Calculated properties

We ran DFT-PBE on the (10-10) surface of NiAs-type IrSn in P63/mmc (13.8 Å film) (remark: doubtful: it includes the strain energy of another functional's geometry) and found that its surface energy is 1.16 J/m2. When the (10$\bar{1}$0) surface plane of CoNi$_{2}$Al$_{3}$ in P$\bar{3}$m1, trigonal (7.0 Å thick) is calculated with DFT (LDA) (remark: doubtful: it includes the strain energy of another functional's geometry), the surface energy is 2.35 J/m2. When the (11$\bar{2}$0) surface plane of Ti$_{2}$SiGe in P$\bar{6}$m2, hexagonal (5.2 Å thick) is calculated with DFT (LDA) (remark: doubtful: it includes the strain energy of another functional's geometry), the surface energy is 1.97 J/m2. When the (010) surface plane of monoclinic hafnia in P2$_{1}$/c, monoclinic (7.7 Å thick) is calculated with revPBE (remark: doubtful: it includes the strain energy of another functional's geometry), the surface energy is 2.39 J/m2. We ran AM05 on the (010) surface plane of WMoSi$_{4}$ in Cmmm, orthorhombic (15.7 Å thick) (remark: doubtful: it includes the strain energy of another functional's geometry) and found that its surface energy is 2.82 J/m2. When the (11-20) surface of TaNbC2 in R-3m (7.9 Å film) is calculated with PET-OMat-S (machine-learned potential), the surface energy is 2.84 J/m2. When the (110) surface plane of SnSiO$_{4}$ in I4$_{1}$/amd, tetragonal (7.0 Å thick) is calculated with DFT-PBE, the surface energy is 0.95 J/m2. When the (101) surface of Sc2Co in I4/mcm (10.5 Å film) is calculated with DFT-PBE, the surface energy is 1.32 J/m2.